Calculated properties

CrSbS3 [Pnma] | r2SCAN+rVV10 shifted to the HSE06 gap | refractive index at long wavelengths: 3.18 | electronic permittivity: 10.1 | refractive index at 589 nm: 3.79 | birefringence at long wavelengths: 0.144 | birefringence at 589 nm: 0.266 | onset of direct absorption at 1 per μm: 2.20 eV
C17H12F12N12 [I-4] | r2SCAN+rVV10 shifted to the HSE06 gap | refractive index at long wavelengths: 1.61 | electronic permittivity: 2.58 | refractive index at 589 nm: 1.62 | birefringence at long wavelengths: 0.081 | birefringence at 589 nm: 0.087 | Abbe number: 45
MnScGaS4 [Pnma] | r2SCAN shifted to the HSE06 gap | refractive index at long wavelengths: 2.49 | electronic permittivity: 6.22 | refractive index at 589 nm: 2.69 | birefringence at long wavelengths: 0.083 | birefringence at 589 nm: 0.124 | onset of direct absorption at 1 per μm: 2.56 eV
C18H12Lu2O14 [P-1] | r2SCAN+rVV10 shifted to the HSE06 gap | refractive index at long wavelengths: 1.75 | electronic permittivity: 3.05 | refractive index at 589 nm: 1.79 | birefringence at long wavelengths: 0.201 | birefringence at 589 nm: 0.235 | Abbe number: 25